Calculated properties

compound; case; method; remark; result
interstitial H in amorphous InGaZnO4 of low density (5.53 g/cm³); 168-atom sample no. 6; DD-PBE0 + transition-state theory with r2SCAN prefactors; "a learned potential made the glass; the activation energy is too high, to judge by measurements"; "E_a of defect diffusion in charge state +1, 100–400 °C 1.26 eV; log10 of the Arrhenius prefactor of the diffusivity in cm²/s for charge +1 between 100 and 400 °C -2.9"
α-cristobalite SiO2(101) at a surface fluorine coverage of 4.9 nm⁻²; "surface F atom (bonded to Si, and to Zr of the adsorbate; level with the adsorbate-free surface's top heavy atom) beside intact adsorbed ZrCl4, coverage 0.61 × 10¹⁴ cm⁻²"; r2SCAN ΔSCF on r2SCAN+rVV10 geometries; its lab check passed, but had no case like this; fluorine 1s ionisation energy referred to the adsorbate-free surface's vacuum level after calibration against a single measured line 693.72 eV